Simulation summary

Calculations on the reaction BuSH → SBu* + H* (by S-H scission, opening one of the surface's Si-O bonds; BuSH = butanethiol) on dehydrated amorphous SiO2 with 1.4 free OH groups per nm² and strained, exposed Si atoms (surface cell area 1.45 nm², p = 10 Pa) with transition-state theory on HSE06-D3(BJ)//r²SCAN+rVV10 (remark: r2SCAN+rVV10 missed its lab check on sticking probabilities; one patch of a glass that a learned potential made; the slab has a lower form) yield an Arrhenius E_a of the reaction from the adsorbed state at 250 °C of 0.44 eV, a log10(k/s⁻¹) from the adsorbed state at 250 °C of 8.7, a log10 of the back-reaction rate constant in s⁻¹ at 250 °C of 0.7 and a log₁₀ of the forward reaction rate per surface site (s⁻¹) at 250 °C, back reaction ignored of 4.4.